First-principles data

GGA-PBE gives lonsdaleite (C) (P6₃/mmc, No. 194) (-4.5% isotropic strain within the (10-10) plane) an E_strained − E_unstrained of 101.4 meV/atom and an average in-plane normal stress (+ tensile, − compressive) of -68.57 GPa.
GGA-PBE gives Cs₂Au₂I₃Cl₃ (Fmm2, No. 42) (-3.6% strain along the [001] axis, no transverse cell relaxation) (remark: doubtful) an E_strained − E_unstrained of 3.268 meV/atom.
MACE-MPA-0 (machine-learned potential) predicts that Ge₃SiO₈ (R-3, No. 148) (ε_[1-100] = -0.8%, uniaxial) has an E_strained − E_unstrained of 0.683 meV/atom and a uniaxial stress σ (positive in tension) of -3.167 GPa.
PBE+D3(BJ) gives CdSnO₃ (R32, No. 155) (+1.5% isotropic strain within the (0001) plane) an E_strained − E_unstrained of 5.244 meV/atom and an average in-plane normal stress (+ tensile, − compressive) of 4.107 GPa.
PET-MAD-S 1.6+D3(BJ) (machine-learned potential) predicts that GaAl5Sb3As3 (Pm) (+1.5% uniaxial strain along [001]) has an E_strained − E_unstrained of 1.891 meV/atom and a uniaxial stress σ (positive in tension) of 1.581 GPa.
MACE-MPA-0+D3(BJ) (machine-learned potential) gives NaCoO2 (Pmmn) (+2% uniaxial strain along [001], other dimensions held) an E_strained − E_unstrained of 2.155 meV/atom and a uniaxial stress σ (positive in tension) of 3.200 GPa.
GGA-PBEsol gives orthorhombic Co₂P (ε_[001] = -0.75%, uniaxial) an E_strained − E_unstrained of 0.565 meV/atom and a uniaxial stress σ (positive in tension) of -2.196 GPa.
GFN1-xTB (tight binding) gives h-BN (P6₃/mmc, No. 194) (+1.5% isotropic strain within the (0001) plane) an E_strained − E_unstrained of 13.34 meV/atom and an average in-plane normal stress (+ tensile, − compressive) of 15.02 GPa.
PET-MAD-S 1.6+D3(BJ) (machine-learned potential) gives In4Se3S (Cm) (-3% biaxial strain in the (100) plane) an E_strained − E_unstrained of 14.83 meV/atom and an average in-plane normal stress (+ tensile, − compressive) of -3.020 GPa.
GGA-PBE gives ZrTiO₄ (Pmn2₁, No. 31) (ε_[100] = +2%, uniaxial) an E_strained − E_unstrained of 3.249 meV/atom and a uniaxial stress σ (positive in tension) of 2.759 GPa.
CHGNet 0.3.0 (machine-learned potential) gives Re₃B (Cmcm, No. 63) (-0.75% isotropic strain within the (001) plane) an E_strained − E_unstrained of 0.740 meV/atom and an average in-plane normal stress (+ tensile, − compressive) of -1.339 GPa.
EAM (force field) gives Fe₂PtNi (Pmmm, No. 47) (-0.8% isotropic strain within the (010) plane) an E_strained − E_unstrained of 0.470 meV/atom and an average in-plane normal stress (+ tensile, − compressive) of -0.811 GPa.
LDA gives Se (P3₁21, No. 152) (-1% isotropic strain within the (0001) plane) an E_strained − E_unstrained of 0.908 meV/atom and an average in-plane normal stress (+ tensile, − compressive) of -0.494 GPa.
PET-OMat-S (machine-learned potential) predicts that WIrO₆ (P4/mmm, No. 123) (+2.4% strain along the [001] axis, no transverse cell relaxation) has an E_strained − E_unstrained of 12.52 meV/atom and a uniaxial stress σ (positive in tension) of 11.88 GPa.
PBE+D3(BJ) predicts that W₂Mo₂S₃Se₅ (P3m1, No. 156) (-0.8% isotropic strain within the (0001) plane) has an E_strained − E_unstrained of 1.898 meV/atom and an average in-plane normal stress (+ tensile, − compressive) of -1.984 GPa.
PET-OMAD-S (machine-learned potential) predicts that In₈P₅As₃ (Pm, No. 6) (ε_[100] = +1.6%, uniaxial) has an E_strained − E_unstrained of 2.078 meV/atom and a uniaxial stress σ (positive in tension) of 1.573 GPa.
MACE-MPA-0 (machine-learned potential) gives Ge₂STe (Pm, No. 6) (biaxially strained by +2% in the (001) plane, cell otherwise fixed) an E_strained − E_unstrained of 5.231 meV/atom and an average in-plane normal stress (+ tensile, − compressive) of 1.504 GPa.
spline MEAM (force field) predicts that R8 Si (+2% isotropic strain within the (0001) plane) (remark: doubtful: this method may have relaxed the cell to another structure than the given one) has an E_strained − E_unstrained of 12.36 meV/atom and an average in-plane normal stress (+ tensile, − compressive) of 4.788 GPa.
r²SCAN predicts that Sn3Ge4SeTe6 (Cm) (-3% biaxial strain in the (001) plane) has an E_strained − E_unstrained of 7.663 meV/atom and an average in-plane normal stress (+ tensile, − compressive) of -1.022 GPa.
GGA-PBEsol predicts that SnCO₄ (Cc, No. 9) (-2% isotropic strain within the (001) plane) has an E_strained − E_unstrained of 3.615 meV/atom and an average in-plane normal stress (+ tensile, − compressive) of -2.112 GPa.
GFN1-xTB (tight binding) predicts that GeSi₅N₈ (Pm, No. 6) (ε_[100] = +0.8%, uniaxial) has an E_strained − E_unstrained of 0.460 meV/atom and a uniaxial stress σ (positive in tension) of 1.608 GPa.
GGA-PBE predicts that Sc₅InN₆ (C2/m, No. 12) (-1.6% isotropic strain within the (001) plane) has an E_strained − E_unstrained of 8.056 meV/atom and an average in-plane normal stress (+ tensile, − compressive) of -6.898 GPa.
PET-MAD-S 1.6+D3(BJ) (machine-learned potential) predicts that zinc blende AlP (+1.5% strain along the [001] axis, no transverse cell relaxation) has an E_strained − E_unstrained of 1.890 meV/atom and a uniaxial stress σ (positive in tension) of 1.915 GPa.
PET-OMat-S (machine-learned potential) gives α-V2O5 (Pmmn) (-0.5% biaxial strain in the (100) plane) (remark: doubtful: it relaxed to a cell whose proportions differ from the given one's by over 8%) an E_strained − E_unstrained of 0.215 meV/atom and an average in-plane normal stress (+ tensile, − compressive) of -0.462 GPa.
GFN1-xTB (tight binding) predicts that SnGe₄Si (P3m1, No. 156) (-1.5% isotropic strain within the (11-20) plane) has an E_strained − E_unstrained of 4.227 meV/atom and an average in-plane normal stress (+ tensile, − compressive) of -1.828 GPa.
LDA predicts that pyrite-type MgTe₂ (biaxially strained by +1.5% in the (111) plane, cell otherwise fixed) has an E_strained − E_unstrained of 4.136 meV/atom and an average in-plane normal stress (+ tensile, − compressive) of 1.516 GPa.
LDA predicts that InAlO₃ (Cm, No. 8) (biaxially strained by -3% in the (001) plane, cell otherwise fixed) has an E_strained − E_unstrained of 15.95 meV/atom and an average in-plane normal stress (+ tensile, − compressive) of -7.245 GPa.
GGA-PBEsol predicts that Hf₂GeSiO₈ (I-4, No. 82) (+1.6% isotropic strain within the (001) plane) (remark: doubtful) has an E_strained − E_unstrained of 7.597 meV/atom.
PET-MAD-S 1.6 (machine-learned potential) gives a 2D slab of InSbTe₃ (εxx = +2%, other strain components zero, x ∥ shortest lattice vector) an E_strained − E_unstrained of -0.261 meV/atom and a uniaxial stress as force per unit width (positive for tension) of 0.116 N/m.
GGA-PBEsol gives cubic SrF₂ (+0.5% isotropic strain within the (110) plane) an E_strained − E_unstrained of 0.305 meV/atom and an average in-plane normal stress (+ tensile, − compressive) of 0.612 GPa.
MACE-MPA-0+D3(BJ) (machine-learned potential) gives HfGeSi₂O₈ (I-4m2, No. 119) (-1.6% isotropic strain within the (001) plane) an E_strained − E_unstrained of 6.998 meV/atom and an average in-plane normal stress (+ tensile, − compressive) of -7.169 GPa.
PBE+D3(BJ) predicts that WMoS₄ (P-6m2, No. 187) (ε_[11-20] = -2.4%, uniaxial) has an E_strained − E_unstrained of 7.884 meV/atom and a uniaxial stress σ (positive in tension) of -6.088 GPa.